Simulation summary

crystal & symmetry & system & method & result \\
\hline
LaLuO3 & P3m1 & - & GGA-PBEsol & volume per atom 14.3 Å³/atom \\
Nb2SSe3 & - & sheet & r²SCAN & density of states within about 0.2 eV of the Fermi energy 0.727 states/eV per atom \\